Compound, Space group, System, Method, Remark, Result
CoRh, "R-3m, #166", -, r2SCAN, -, density of states within about 0.4 eV of the Fermi level 1.003 states/eV per atom; spin polarisation near the Fermi level -53.93 %; largest spin moment on one atom 2.121 μB
Nb3TiC2N2, "P3m1, #156", -, r2SCAN, -, density of states within about 0.4 eV of the Fermi level 0.473 states/eV per atom
palladium disulfide, "Pbca, #61", -, r2SCAN, -, density of states within about 0.4 eV of the Fermi level 0.164 states/eV per atom
Ag5Ir5YNa, "Cmm2, #35", at 12 gigapascals, PBEsol, -, density of states within about 0.4 eV of the Fermi level 0.607 states/eV per atom
Mn3Ni6InGa2, P-3m1, -, r2SCAN, -, density of states within about 0.4 eV of the Fermi level 0.565 states/eV per atom; spin polarisation near the Fermi level -38.02 %; largest spin moment on one atom 3.727 μB
Pt8Ge3Si5, "Pm, #6", biaxially strained by +1% in the (001) plane, PBE, -, density of states within about 0.4 eV of the Fermi level 0.251 states/eV per atom
Nb8C5N, "Cmmm, #65", biaxially strained by -0.5% in the (010) plane, LDA, -, "density of states within about 0.4 eV of the Fermi level 0.417 states/eV per atom; energy relative to the unstrained cell 1.398 meV/atom; mean in-plane stress, positive in tension -3.285 GPa"
Na9Ga4, Cmcm, -, r2SCAN, -, density of states within about 0.4 eV of the Fermi level 0.377 states/eV per atom
C14 Al2Hf, "P6_3/mmc, #194", biaxially strained by +3% in the (0001) plane, SCAN, "doubtful: the average over energy may be far from the value at the Fermi level itself, and can even change the other way", density of states within about 0.4 eV of the Fermi level 0.377 states/eV per atom
HfTiRu2O8, P2/m, +1.2% uniaxial strain along [100], r2SCAN, "doubtful: the average over energy may be far from the value at the Fermi level itself, and can even change the other way", density of states within about 0.4 eV of the Fermi level 0.627 states/eV per atom
Al2Ta, "I4_1/amd, #141", at 4 gigapascals, PBE, -, density of states within about 0.4 eV of the Fermi level 0.427 states/eV per atom
Ir2CoAl3, C2/m, +2.4% uniaxial strain along [010], PBE, doubtful, density of states within about 0.4 eV of the Fermi level 0.332 states/eV per atom; spin polarisation near the Fermi level 19.13 %